Al5PAsSb3 in Imm2, No. 44, (010) surface, 8.4 Å thin film by r²SCAN+D3(BJ) => conduction band minimum below the vacuum level 4.1 eV
Mo3Ru5 in P-6m2 by PET-MAD-S 1.6 (machine-learned potential) => mean atomic volume 14 A^3/atom
Pt12Rh2Ir in I4/m, No. 87 by vdW-DF (remark: doubtful: it includes the strain energy of another functional's geometry) => enthalpy of formation 0.1 eV per atom
BaSrO2 in P4/mmm by MACE-MPA-0+D3(BJ) (machine-learned potential) => mean atomic volume 19 A^3/atom
Al4BaS7 in Pmn21, No. 31, P_S (site 3 of 4), sublattice concentration 1/14 by HSE => computed largest energy gap near the Fermi level 1.772 eV, computed HOMO-LUMO energy gap ΔEHL 1.772 eV, total spin magnetic moment of the cell 1 μ_B, maximum site-projected spin moment 0.435 μ_B
WPd9Zn2 in P4/mmm by GGA-PBEsol => K0 198 GPa
GaCu4Pt in P-3m1, No. 164, (10-10) surface, 14.4 Å thin film by GGA-PBEsol => work function Φ 4.9 eV
CaZnGa3 in I-4m2, (100) surface, 8.3 Å film by PET-OMAD-S (machine-learned potential) => surface energy 0.8 J m⁻²
SnZnCa2 in P4/mmm, No. 123, neutral V_Sn, 32-atom supercell by r²SCAN+D3(BJ)-ATM => D(E) averaged from about 0.4 eV below to about 0.4 eV above EF 0.439 states/eV per atom
TiSc4Sb5 in I4/mmm, No. 139, (001) surface, 14.4 Å thin film by r²SCAN => computed energy band gap 0.0 eV
Sn2Ga3PtCa3 in P-62m, No. 189, (10-10) surface, 18.7 Å thin film by r²SCAN => surface energy 0.8 J m⁻²
Cu3Fe4LaO12 in Im-3, No. 204, neutral La_Cu, 40 atoms per supercell, pure elements as reference by r²SCAN (remark: doubtful) => formation energy E_f -5.7 eV
Mo2P3 in C2/m, No. 12 by HISS => computed energy band gap 0.0 eV
Mo6WNb3 in P21/m, No. 11, (010) surface, 4.5 Å thin film by r²SCAN => surface energy 2.9 J m⁻²
Ti3Ge in Cmcm, No. 63, (100) surface, 9.0 Å thin film by WC => work function Φ 3.3 eV
MoW2Ta3 in P2/m, No. 10 by r²SCAN => closest atom–atom distance 2.682 Å
Zn3TiZr2 in P4/mmm, No. 123, (101) surface, 12.2 Å thin film by HSE => computed energy band gap 0.0 eV
GaCoMo in I4mm, No. 107 by PET-OMat-S (machine-learned potential) => shear modulus (VRH average) 84.12 GPa, Hill-averaged Young's modulus 219.1 GPa, single-crystal elastic constant C11 294.9 GPa, single-crystal elastic constant C12 115.0 GPa, single-crystal elastic constant C13 154.8 GPa, single-crystal elastic constant C33 226.6 GPa
TaZr3Ca4N8 in R-3m, No. 166, O_N (next to 3 Ca and 3 Zr), sublattice concentration 1/16 by r²SCAN => cell parameter a 6.535 Å, c-axis lattice parameter 16.70 Å, average nearest-neighbor distance at the 6-coordinate dopant site 2.374 Å, lattice volume change on a per-atom basis -0.329 %
Zn3Cd4Te7 in Imm2, No. 44 by r²SCAN => cell parameter a 4.491 Å, unit-cell edge length b 4.491 Å, c-axis lattice parameter 44.83 Å
Ti3Pt2PdZn2Al in Amm2, neutral Pt vacancy, 27-atom cell, from the pure elements by r²SCAN => formation energy E_f 3.8 eV
Ra2AuO3 in Immm by r²SCAN => cell parameter a 3.899 Å, unit-cell edge length b 4.511 Å, c-axis lattice parameter 13.55 Å, mass density 9.712 g/cm^3, ⟨dNN⟩ 2.325 Å, closest atom–atom distance 2.078 Å
Al5Co4Ir in P4/mmm, No. 123 by MACE-MPA-0 (machine-learned potential) => wavenumber of the lowest-lying optical phonon at the Brillouin zone centre (negative if imaginary) 80.31 cm^-1
RbO8 in P4/mmm, No. 123, neutral Rb_i, 36-atom supercell by r²SCAN => D(E) averaged from about 0.4 eV below to about 0.4 eV above EF 0.444 states/eV per atom